First-principles data

| formula | method | remark | result |
|---|---|---|---|
| single Ru atom adsorbed on a pseudomorphic Ag single layer on Ru(0001) | transition-state theory on PBEsol with r²SCAN+rVV10's prefactor | not checked against measurements; the added element's arrangement is assumed; only a scale, as the barrier is under 3 kT | per-path rate constant for hopping in the lowest-barrier direction at 25 °C 3.2e+11 s⁻¹; per-path rate constant for hopping in the lowest-barrier direction at 100 °C 4.4e+11 s⁻¹; per-path rate constant for hopping in the lowest-barrier direction at 250 °C 6.3e+11 s⁻¹; per-path rate constant for hopping in the lowest-barrier direction at 400 °C 7.6e+11 s⁻¹ |
| single adatom of Co on Cu(100) with one quarter of its top-layer sites taken by Ni | transition-state theory on r²SCAN+rVV10 | not checked against measurements; the added element's arrangement is assumed | per-path rate constant for hopping in the lowest-barrier direction at 25 °C 0.041 s⁻¹; per-path rate constant for hopping in the lowest-barrier direction at 100 °C 26 s⁻¹; per-path rate constant for hopping in the lowest-barrier direction at 250 °C 42000 s⁻¹; per-path rate constant for hopping in the lowest-barrier direction at 400 °C 2.5e+06 s⁻¹ |
| a single Pb adatom on monolayer MoS2 | transition-state theory on rev-vdW-DF2 | the same calculation in r2SCAN+rVV10 missed its lab check on barriers; the prefactor is assumed, and may be tenfold off | per-path rate constant for hopping in the lowest-barrier direction at 25 °C 4.4e+10 s⁻¹; per-path rate constant for hopping in the lowest-barrier direction at 100 °C 1.5e+11 s⁻¹ |
| Ni adatom on W(100) | transition-state theory on PBEsol with r²SCAN+rVV10's prefactor | the same calculation in r2SCAN+rVV10 missed its lab check on barriers | per-path rate constant for hopping in the lowest-barrier direction at 25 °C 1e-08 s⁻¹; per-path rate constant for hopping in the lowest-barrier direction at 100 °C 0.00014 s⁻¹; per-path rate constant for hopping in the lowest-barrier direction at 250 °C 7.4 s⁻¹; per-path rate constant for hopping in the lowest-barrier direction at 400 °C 3100 s⁻¹ |